Simulation summary

Formula  Case  Theory  Remark  ¹³C isotropic hyperfine parameter a_iso [MHz]  Dipolar part of the ¹³C hyperfine interaction, (A∥ − A_iso)/2 [MHz]
4H-silicon carbide  vacancy on the Si sublattice (V(Si)), 4H polytype, charge -3, spin 1/2, on the quasi-cubic site of Si, about Cs symmetry, nucleus: C with 3 Si at 1.83 to 1.84 Å, with the most spin  r2SCAN on HSE06 geometries  in a test radical the isotropic part was over 25% off the all-electron value  152  57.4